First-principles data

compound; symmetry; method; result
TbTmS2Cl2; Pmm2; r²SCAN+rVV10; "effective hole mass parallel to b 0.22 m_e; hole eff. mass (a direction) 1.2 m_e"
CaY2AgAu2In3; Amm2; r2SCAN; "Ag–In nearest-neighbor distance 2.82 Å; Au–In nearest-neighbor distance 2.91 Å; Y–Au nearest-neighbor distance 3.05 Å; Ca–Au nearest-neighbor distance 3.11 Å"
AgHgBr3; Cmc2_1; r²SCAN+rVV10; "hole DOS effective mass 2.3 m_e; Nv at 300 K 9e+19 cm⁻³; E(VB) − E(VB−1) 0.17 eV"
K2Dy2PaS6; C2/m; r²SCAN+rVV10; formation energy -2.1 eV/atom
C15H10BrClO3S; P-1; r²SCAN+rVV10; "average QTAIM charge of C 0.04 e; average QTAIM charge of H 0.09 e; average QTAIM charge of O -1.30 e; average QTAIM charge of S 2.71 e; average QTAIM charge of Br -0.05 e; average QTAIM charge of Cl -0.26 e"
ScZr2Rh4Zn; R-3m; r2SCAN; formation energy -0.9 eV/atom
antiperovskite Sc3InC; Pm-3m; r2SCAN; "volume-normalized absorption cross section of a small nanosphere in water (400–700 nm) 10 μm²/μm³; volume-normalized absorption cross section of a small nanosphere in water (700–1350 nm) 4.4 μm²/μm³"
Ag3Sc3ZrS8; R-3m; r2SCAN; volume 21 Å³ per atom
TaVSe3; C2/m; r²SCAN+rVV10; formation energy -0.9 eV/atom
Li3Cu3MnO8; R-3m; r²SCAN+U; "electric field gradient Vzz at Li -0.042 ×10²¹ V/m²; asymmetry parameter of the electric field gradient at Li 0.48; magnitude of e²qQ/h at the Li site 0.040 MHz; highest NQR transition frequency for Li 0.021 MHz; electric field gradient Vzz at Cu -2.04 ×10²¹ V/m²; asymmetry parameter of the electric field gradient at Cu 0.37"
RbPaO2S; P4mm; r²SCAN with spin–orbit coupling; "valence-band spin-splitting energy 0.00 meV; conduction-band spin splitting Δc 0.00 meV"
K2CaV2O7; P-1; r2SCAN; bulk modulus 34 GPa